Computed values

Crystal  Space group  System  Functional  Remark  E_vac − E_F [eV]  measured
zinc-blende boron antimonide  -  (110) surface, t_film = 5.6 Å  HSEsol  doubtful: the run may have ended in a false, metastable or unconverged electronic or spin state  5.35  -
Co3Pd2 intermetallic  -  film with its surfaces parallel to the (001) planes, approx. thickness: 8 Å, orientation: {210} (parent cubic basis), substitution: Cu for outermost Pd  DFT-PBEsol  -  4.51  -
rhodium  Fm-3m  (311) surface, t_film = 4.6 Å  DFT-PBEsol  -  5.21  Rh (Fm-3m): work function = 4.98 eV (thermionic emission)
3R-calcium disilicide  -  (10-11) surface, t_film = 19.4 Å  DFT-PBE  -  3.87  -
Mg3Au intermetallic  P6_3/mmc  (0001) surface, t_film = 17.2 Å  DFT-PBE  -  3.30  -
L12 ScAl3  Pm-3m  (111) surface, 9.4 Å film  DFT (LDA)  -  4.46  -
TaNbP2  Imm2  (100) surface, 10.0 Å film  HSE03  -  4.84  -
titanium monosilicide  Cmmm  (010) surface, t_film = 4.1 Å  WC  -  3.68  -
lanthanum nickel tin silicide LaNi2SnSi  I4mm  (100) surface, t_film = 4.3 Å  DFT-PBEsol  -  3.50  -
HfSn2 intermetallic  -  film with its surfaces parallel to the (0001) planes, approximately 13 Å thick, with In on the outermost Sn sites  DFT-r2SCAN  -  3.87  -
GeSb2Se2Te2  R3m  freestanding sheet, 2 layers thick  rev-vdW-DF2  doubtful  4.90  -
titanium copper antimonide TiCuSb  P6_3/mmc  (11-20) surface, t_film = 9.0 Å  DFT-PBEsol  -  4.10  -
Pd2Au3 intermetallic  C2/m  (100) surface, t_film = 8.1 Å  DFT-PBEsol  -  5.14  -
B1 germanium carbide  -  (001) surface, t_film = 19.5 Å  DFT-PBEsol  -  4.60  -
TiSTe  -  sheet, under +3% of biaxial strain in its plane  AM05  doubtful  4.79  -
tantalum niobium carbide TaNb2C3  I4/mmm  (001) surface, t_film = 6.7 Å  DFT (LDA)  -  3.87  -